Calculated properties

When H(i)^{×} in BaAg10Zn2 (P-1, #2) (26-atom cell, chemical potentials of the pure elements) is calculated with r2SCAN+SOC (remark: doubtful: it includes the strain energy of another functional's geometry), the formation enthalpy is 0.20 eV. We ran r²SCAN on V(Fe)^{×} in epsilon-triiron carbide (C-rich limit, 24-atom supercell) and found that its formation enthalpy is 1.90 eV. When H(i)^{×} in BaZn2Ga6 (P4/mmm, #123) (36-atom cell, chemical potentials of the pure elements) is calculated with PBEsol, the formation enthalpy is 0.45 eV. We ran MS-B86bl on Bi(Mo)^{×} in MoBiF6 (R-3, #148) (32-atom cell, chemical potentials of the pure elements) (remark: doubtful: it includes the strain energy of another functional's geometry) and found that its formation enthalpy is 0.22 eV. When V(O)^{×} (next to 1 Zn) in CdZn3SnO6 (R3m, #160) (33-atom cell, chemical potentials of the pure elements) is calculated with r²SCAN, the formation enthalpy is 3.06 eV. We ran vdW-DF3-opt1 on P(i)^{×} in ditantalum pentoxide (Ta2O5) (Cmmm, #65) (28-atom cell, chemical potentials of the pure elements) (remark: doubtful: it includes the strain energy of another functional's geometry) and found that its formation enthalpy is 2.68 eV. We ran r²SCAN on Se(S)^{×} in La3Se2S (P-3m1, #164) (24-atom cell, chemical potentials of the pure elements) and found that its formation enthalpy is 0.40 eV. We ran r2SCAN+SOC on V(Si)^{×} (site 7 of 8) in Pt5Ni3Si8 (Pm, #6) (32-atom cell, chemical potentials of the pure elements) (remark: doubtful: it includes the strain energy of another functional's geometry) and found that its formation enthalpy is 1.16 eV. When Cr(Pd)^{×} (site 4 of 5) in CrPd14Te (P4/mmm, #123) (32-atom cell, chemical potentials of the pure elements) is calculated with r²SCAN (remark: doubtful: it includes the strain energy of another functional's geometry), the formation enthalpy is -0.02 eV. We ran r²SCAN on V(In)^{×} (next to 4 P) in ordered In0.25Ga0.75P0.875As0.125 (Cm, #8) (32-atom cell, chemical potentials of the pure elements) (remark: doubtful: it includes the strain energy of another functional's geometry) and found that its formation enthalpy is 4.18 eV. We ran r2SCAN+rVV10 on V(S)^{×} (site 2 of 5) in ordered Cd0.2Hg0.6Zn0.2S (Cm, #8) (30-atom cell, chemical potentials of the pure elements) and found that its formation enthalpy is 1.66 eV. When V(Nb)^{×} (4-fold site) in Nb3Ge2 (P4/mbm, #127) (Ge-rich limit, 30-atom supercell) is calculated with PBEsol, the formation enthalpy is 1.20 eV. We ran LDA on a neutral Te-on-Zr antisite in ZrPdTe4 (P-3m1) (24-atom cell, from the pure elements) (remark: doubtful: it includes the strain energy of another functional's geometry) and found that its formation enthalpy is 3.39 eV. When V(Mn)^{×} in MnCo4In (F-43m, #216) (24-atom cell, chemical potentials of the pure elements) is calculated with PBEsol, the formation enthalpy is 1.79 eV. When a neutral Sn vacancy (site 1 of 2) in HfZrSn2S8 (I-4m2) (24-atom cell, from the pure elements) is calculated with HSE06, the formation enthalpy is 3.89 eV. We ran HSE06 on V(S)^{×} (site 2 of 5) in ordered CdS0.875Se0.125 (Pmm2, #25) (32-atom cell, chemical potentials of the pure elements) (remark: doubtful: it includes the strain energy of another functional's geometry) and found that its formation enthalpy is 3.14 eV.